At the r2SCAN with the coupling to phonons level, YPdIn (space group P-62m) shows a Sommerfeld coefficient γ in r2SCAN of 11.31 mJ/(mol K²).
According to r2SCAN with the coupling to phonons, B2 Lu1 Rh3 (space group P6/mmm) has a Sommerfeld coefficient γ in r2SCAN of 9.70 mJ/(mol K²).
At the r2SCAN with the coupling to phonons level, In1 Rh1 Ru1 Ti1 (space group R3̄m) shows a Sommerfeld coefficient γ in r2SCAN of 1.21 mJ/(mol K²).
According to r2SCAN with the coupling to phonons, Au1 Bi1 Yb1 (space group P6₃mc) has a Sommerfeld coefficient γ in r2SCAN of 2.45 mJ/(mol K²).
At the r2SCAN with the coupling to phonons level, Nb4 Os4 Tc1 Y1 (space group P4/mmm) shows a Sommerfeld coefficient γ in r2SCAN of 23.10 mJ/(mol K²).
At the r2SCAN with the coupling to phonons level, TlSe (space group R-3m) shows a Sommerfeld coefficient γ in r2SCAN of 1.04 mJ/(mol K²).
At the r2SCAN with the coupling to phonons level, Ga3 Zr2 (space group Fdd2) shows a Sommerfeld coefficient γ in r2SCAN of 7.06 mJ/(mol K²).
At the r2SCAN with the coupling to phonons level, CaC6 (space group R-3m) shows a Sommerfeld coefficient γ in r2SCAN of 6.09 mJ/(mol K²).